Calculated properties

With DFT-r2SCAN, we obtain for Pt4AgBi in F-43m a L* of 83, a CIELAB red-green coordinate a* of 1, a CIE 1976 b* coordinate of 6 and a chroma C* of 6.

With DFT-r2SCAN, we obtain for HfCr2 in Fd-3m an unscreened Drude ħω_p of 1.81 eV, a total solar absorptance of an opaque surface of 40 %, a visible transmittance T_vis at a film thickness of 10 nm of 17 % and a mean imaginary part of the interband dielectric function from 800 to 2500 nm of 47.

Calculations on ScCoSb in P63mc with DFT-r2SCAN yield a net spin moment of 0.00 μB/atom.

With DFT-r2SCAN, we obtain for ZrTi4Ru in C2/m a L* of 80, a CIELAB red-green coordinate a* of -1, a CIE 1976 b* coordinate of 1 and a chroma C* of 2.

With DFT-r2SCAN, we obtain for Cu2ZnO4 in R3m a net spin moment of 0.00 μB/atom.

Calculations on CaRhSn5 in P4/mmm with DFT-r2SCAN yield a N_3d(E_F) of Ca in states/(eV·Ca atom) of 0.13, a N_4d(E_F) of Rh in states/(eV·Rh atom) of 0.37, a N_5s(E_F) of Sn in states/(eV·Sn atom) of 0.072 and a N_5p(E_F) of Sn in states/(eV·Sn atom) of 0.25.

With DFT-r2SCAN, we obtain for CrMnNiGa in F-43m a mean net atomic charge of Cr from Bader analysis of 0.40 e, a mean net atomic charge of Mn from Bader analysis of 0.35 e, a mean net atomic charge of Ni from Bader analysis of -0.56 e and a mean net atomic charge of Ga from Bader analysis of -0.20 e.

Calculations on Sc3Pd2Al7 in R-3m with DFT-r2SCAN yield a real permittivity ε′ at 633 nm of 2.5 and an ε_2 at 633 nm of 20.